DFT results

Formula & System & Functional & Remark & ¹⁷O quadrupolar coupling constant C_Q [MHz] \\
\hline
In-Zn-O in the amorphous phase (In:Zn at. ratio 2:1) & O atom (bonded to 4 In; 2.47 Å from the defect) at interstitial H (charge +1; as a hydroxyl; nearest metals In at 2.4 Å, In at 2.7 Å, In at 2.8 Å, In at 2.9 Å and In at 3.3 Å) & HSE06 on r2SCAN geometries & such values missed their lab check; a learned potential made the glass; the sign means little, as η is near 1 & 1.88 \\